Computed values

According to r2SCAN, TaNb2Ge2C2 (space group P63/mmc) has a computed electronic band gap of 0.00 eV.
At the HSE06 with spin-orbit coupling level, CuVS3 (copper vanadium sulfide) (space group Pnma, orthorhombic) shows a computed electronic band gap of 0.74 eV.
At the G0W0 with spin-orbit coupling level, CsTl(SeH)2 (space group I4/m) shows a computed electronic band gap of 3.08 eV.
According to HSE06, KAgF2 (potassium silver fluoride) (space group P63/mmc, hexagonal) has a computed electronic band gap of 3.59 eV.
In experiments on Hg2Ta2O7 (Fd-3m), the band gap is 1.8 eV (n-type electrode). At the r2SCAN+rVV10 level, Hg2Ta2O7 (space group Fd-3m) shows a computed electronic band gap of 1.07 eV.
At the r2SCAN level, LiRh2O4 (space group P2/m) shows a computed electronic band gap of 0.00 eV.
At the HSE06 level, CdZnMn2Te4 (space group I-42m) shows a computed electronic band gap of 2.54 eV.
At the r2SCAN level, the Mn-Fe-Ga compound Mn4Fe3Ga2 (space group P-1, triclinic) shows a computed electronic band gap of 0.00 eV.
At the G0W0 with spin-orbit coupling level, aluminium antimonate (space group I41md, tetragonal) shows a computed electronic band gap of 4.42 eV.
At the r2SCAN level, Hf6C2N5 (space group R-3m) shows a computed electronic band gap of 0.00 eV.
As measured, In2Se3 (α) has a band gap of 1.2 eV. According to r2SCAN+rVV10, indium sesquiselenide (space group Cm, monoclinic) has a computed electronic band gap of 0.51 eV.
According to HSE06, SnSi2N4 (space group Fd-3m, cubic) has a computed electronic band gap of 3.97 eV.